First-principles data

At the HSE06 hybrid DFT level, C6H4N2O4 [P21/c] shows a calculated E_g of 3.49 eV.
According to r2SCAN meta-GGA, Hf3ZrSn2C2 [P3m1, No. 156] has a ΔE_f of -0.85 eV per atom.